Computed values

With r2SCAN meta-GGA, we obtain for MoAlB4 (P6/mmm) a DOS near EF (about ±0.2 eV) of 0.375 states/eV per atom.

Calculations on Zr2WSi6 (C222) (in the Ta2WSi6 lattice) with r2SCAN meta-GGA yield a DOS near EF (about ±0.2 eV) of 0.212 states/eV per atom.

With r2SCAN meta-GGA, we obtain for SnPAsO6 (P312) (in the SnVAsO6 lattice) a DOS near EF (about ±0.2 eV) of 0.030 states/eV per atom.

With r²SCAN+SOC, we obtain for Ca2AgCd (Fm-3m) a DOS near EF (about ±0.2 eV) of 0.726 states/eV per atom and a ⟨vF⟩ of 6.135 10⁵ m/s.

Calculations on V2PtSi2 (Immm) with r²SCAN+rVV10 yield a DOS near EF (about ±0.2 eV) of 0.606 states/eV per atom.

With TM, we obtain for CoBiS (Pmn21) a DOS near EF (about ±0.2 eV) of 0.390 states/eV per atom.

Calculations on CaAuB (P-6m2) (on the lattice of CaIrB) with r2SCAN meta-GGA yield a DOS near EF (about ±0.2 eV) of 0.546 states/eV per atom, an unscreened plasma energy averaged over polarisation directions of 7.066 eV, a bare in-plane plasma frequency ωp,ab of 8.519 eV, a Drude plasma energy ħω_p along the c axis of 2.150 eV, an orientationally averaged ρλ figure of merit of 8.864 10⁻¹⁶ Ω m² and a (ρλ)_ab of 6.269 10⁻¹⁶ Ω m².

Calculations on Ag3Au2Zn (P4/mmm) with HSE06 hybrid DFT yield a DOS near EF (about ±0.2 eV) of 0.248 states/eV per atom.